Calculated properties

Pd2Sb (space group Cc), germanium on the antimony site (9-fold site), 1 of 12 replaced by DFT (PBEsol) -> ΔE_sub -0.15 eV
RbKCdSn (space group Amm2) by DFT (r2SCAN) -> computed E_gap 0.24 eV
Ba2HfTe4 (space group P21/m), V substituting for Hf, 1 in 4 by r²SCAN+rVV10 -> total magnetization of the cell 1 μ_B, maximum atom-resolved spin moment 1.224 μ_B
(110) Hf2Ru surface (space group P4/mmm), 9.1 Å thick by HISS -> E_vac − E_F 4.18 eV